Computed values

At the ωB97M-V//ωB97X-D3(BJ) level, the gas-phase ligand exchange TaH3Cp2 + AlCl3 → TaH3CpCl + AlCpCl2 (remark: not checked against measurements) shows an enthalpy of the singlet transition state for step 2 of 2 relative to the separated reactants at 298 K of 77.1 kJ/mol.

At the PW6B95-D3(BJ)//ωB97X-D3(BJ) level, the gas-phase ligand exchange between Ta(N(CH<sub>3</sub>)<sub>2</sub>)5 and SiH<sub>2</sub>Cl<sub>2</sub> yielding TaH(N(CH<sub>3</sub>)<sub>2</sub>)4 and SiHCl<sub>2</sub>N(CH<sub>3</sub>)<sub>2</sub> (remark: not checked against measurements) shows an enthalpy of the singlet transition state for step 1 of 2 relative to the separated reactants at 298 K of -0.4 kJ/mol.

According to PBE0-D3(BJ)//ωB97X-D3(BJ), the gas-phase ligand exchange Pt(acac)2 + SiCl4 → Pt(acac)Cl + SiCl3OC(CH3)(CHC(CH3)(O)) (acac: acetylacetonate) (remark: not checked against measurements) has an enthalpy of the singlet transition state for step 2 of 2 relative to the separated reactants at 298 K of 71.4 kJ/mol.

At the PBE0-D3(BJ)//ωB97X-D3(BJ) level, Ir(CH<sub>2</sub>CHCH<sub>2</sub>)(CO)<sub>2</sub> + N<sub>2</sub>O → IrO(CH<sub>2</sub>CHCH<sub>2</sub>)(CO)<sub>2</sub> + N<sub>2</sub> (O transfer, gas phase) (remark: the same calculation in ωB97M-V missed its lab check on activation energies; a far lower saddle may exist) shows an enthalpy of the singlet transition state for step 1 of 2 relative to the separated reactants at 298 K of 191.0 kJ/mol.

At the PBE0-D3(BJ)//ωB97X-D3(BJ) level, the metathesis reaction IrF<sub>6</sub> + In(CH<sub>3</sub>)<sub>3</sub> → Ir(CH<sub>3</sub>)F<sub>5</sub> + In(CH<sub>3</sub>)<sub>2</sub>F in the gas phase (remark: not checked against measurements; DFT didn't confirm the whole path; strong spin-orbit coupling is left out) shows a relative enthalpy of the transition state at 298 K, quartet path, step 2/2, versus separated reactants of -90.1 kJ/mol.

According to PW6B95-D3(BJ)//ωB97X-D3(BJ), the gas-phase ligand exchange ZrF4 + SiH2Cl2 → ZrHF3 + SiHCl2F (remark: not checked against measurements) has an enthalpy of the singlet transition state for step 2 of 2 relative to the separated reactants at 298 K of 59.1 kJ/mol.

At the PW6B95-D3(BJ)//ωB97X-D3(BJ) level, the gas-phase oxidative addition MoHCp(CO)2 + H2 → MoH3Cp(CO)2 (remark: the same calculation in ωB97M-V missed its lab check on activation energies) shows an enthalpy of the singlet transition state for step 2 of 2 relative to the separated reactants at 298 K of -102.8 kJ/mol.

According to r2SCAN-D4//ωB97X-D3(BJ), the metathesis reaction ReCl<sub>5</sub> + Al(CH<sub>3</sub>)<sub>3</sub> → Re(CH<sub>3</sub>)Cl<sub>4</sub> + Al(CH<sub>3</sub>)<sub>2</sub>Cl in the gas phase (remark: not checked against measurements; a far lower saddle may exist; strong spin-orbit coupling is left out) has a H(TS) − H(separated reactants) at 298 K for triplet step 2 of 2 of -61.9 kJ/mol.

According to ωB97M-V//ωB97X-D3(BJ), the metathesis reaction WO<sub>2</sub>Cl<sub>2</sub> + BBr<sub>3</sub> → WO<sub>2</sub>BrCl + BBr<sub>2</sub>Cl in the gas phase (remark: not checked against measurements) has an enthalpy of the singlet transition state for step 1 of 2 relative to the separated reactants at 298 K of 30.6 kJ/mol.

At the PBE0-D3(BJ)//ωB97X-D3(BJ) level, the gas-phase silyl-transfer reaction Ta((CH<sub>3</sub>)<sub>3</sub>CN)(N(CH<sub>3</sub>)<sub>2</sub>)3 + SiHCl<sub>3</sub> ⟶ Ta((CH<sub>3</sub>)<sub>3</sub>CN)(N(CH<sub>3</sub>)<sub>2</sub>)2(SiCl<sub>3</sub>) + HN(CH<sub>3</sub>)<sub>2</sub> (remark: not checked against measurements; one step's saddle wasn't found in DFT) shows an enthalpy of the singlet transition state for step 1 of 2 relative to the separated reactants at 298 K of 36.1 kJ/mol.

At the r2SCAN-D4//ωB97X-D3(BJ) (ωB97X-V for some structures) level, the gas-phase ligand exchange MoO2(acac)2 + BH3 → MoH(O)2(acac) + BH2OC(CH3)(CHC(CH3)(O)) (acac: acetylacetonate) (remark: not checked against measurements) shows an enthalpy of the singlet transition state for step 1 of 2 relative to the separated reactants at 298 K of -27.4 kJ/mol.

At the PW6B95-D3(BJ)//ωB97X-D3(BJ) level, the metathesis reaction WOF<sub>4</sub> + Al(C<sub>2</sub>H<sub>5</sub>)<sub>3</sub> → WO(C<sub>2</sub>H<sub>5</sub>)F<sub>3</sub> + Al(C<sub>2</sub>H<sub>5</sub>)<sub>2</sub>F in the gas phase (remark: not checked against measurements) shows an enthalpy of the singlet transition state for step 2 of 2 relative to the separated reactants at 298 K of -67.1 kJ/mol.

According to PBE0-D3(BJ)//ωB97X-D3(BJ), the gas-phase ligand exchange MoO2I2 + Al(N(CH3)2)3 → MoO2(N(CH3)2)I + Al(N(CH3)2)2I (remark: not checked against measurements) has an enthalpy of the singlet transition state for step 2 of 2 relative to the separated reactants at 298 K of -108.4 kJ/mol.

At the PBE0-D3(BJ)//ωB97X-D3(BJ) level, the gas-phase silylation Mo(CH2CHCH2)Cp(CO)2 + SiHCl3 → Mo(SiCl3)Cp(CO)2 + CH3CHCH2 (remark: not checked against measurements; DFT didn't confirm the whole path; part of the path wasn't followed, so the barrier may be higher) shows an enthalpy barrier at 298 K for the singlet channel relative to the free reactants of 72.4 kJ/mol.

According to ωB97M-V//ωB97X-D3(BJ), the gas-phase ligand exchange Ir(EtCp)(CO)2 + AlCl3 → IrCl(CO)2 + Al(EtCp)Cl2 (remark: not checked against measurements) has an enthalpy of the singlet transition state for step 1 of 2 relative to the separated reactants at 298 K of 32.4 kJ/mol.

At the r2SCAN-D4//ωB97X-D3(BJ) level, the gas-phase ligand exchange Ti(CH3)2Cp2 + AlH3 → TiH(CH3)2Cp + AlH2Cp (remark: not checked against measurements) shows an enthalpy of the singlet transition state for step 1 of 2 relative to the separated reactants at 298 K of 32.8 kJ/mol.